First-principles data

KCaSbI₆ (P312, No. 149), (112̄0) face, film 3.9 angstroms in thickness
functional: DFT (r2SCAN)
electron affinity χ: 4.2 eV

RbVBr₃ (P6₃/mmc, No. 194), (101̄0) face, film 12.7 angstroms in thickness
functional: DFT (PBEsol)
electron affinity χ: 2.4 eV

Ga₃Al₂NP₄ (Cm, No. 8), (010) face, film 5.6 angstroms in thickness
functional: rMS-RPBEl
electron affinity χ: 4.6 eV

BaAuSbSe₃ (P2₁/m, No. 11), (010) face, film 4.1 angstroms in thickness
functional: r²SCAN+SOC
electron affinity χ: 4.4 eV

Ba₄N₂HBr (R3̄m, No. 166), (112̄0) face, film 8.0 angstroms in thickness
functional: DFT (PBEsol)
electron affinity χ: 1.2 eV

perovskite ZnGeO₃ (Pnma, No. 62), (001) face, film 7.5 angstroms in thickness
functional: DFT (PBEsol)
electron affinity χ: 5.7 eV

MgMn₂F₆ (R3̄, No. 148), (0001) face, film 5.1 angstroms in thickness
functional: hybrid DFT (HSE06)
electron affinity χ: 2.5 eV

HgGa₄Sb₄Te (R3m, No. 160), (112̄0) face, film 4.4 angstroms in thickness
functional: optPBE-vdW
electron affinity χ: 4.1 eV

Fe2P2O7 (C2/m), (010) surface, 4.0 Å film
functional: DFT (r2SCAN)
electron affinity χ: 3.8 eV

orthorhombic CsMnO4 (Pnma), (001) surface, 7.9 Å film
functional: DFT (LDA)
electron affinity χ: 5.0 eV

MgCd₂S₂Se (Imm2, No. 44), (100) face, film 8.3 angstroms in thickness
functional: hybrid DFT (HSE06)
electron affinity χ: 3.8 eV

CsCl₂ (I4/mmm, No. 139), (100) face, film 9.4 angstroms in thickness
functional: DFT (r2SCAN)
electron affinity χ: 4.1 eV

Cd₄AsSe₂I (I4̄2m, No. 121), (100) face, film 6.2 angstroms in thickness
functional: hybrid DFT (HSE06)
electron affinity χ: 3.4 eV

LuHOSe (P2₁/m, No. 11), (100) face, film 10.1 angstroms in thickness
functional: DFT (r2SCAN)
electron affinity χ: 2.7 eV

Si₂GeSn (Ama2, No. 40), (100) face, 12.1 Å film with H-terminated surfaces
functional: sX-LDA
electron affinity χ: 3.8 eV

Hf₄ZrSe₁₀ (C2/m, No. 12), 2D slab, N = 2 layers
functional: TM
electron affinity χ: 5.0 eV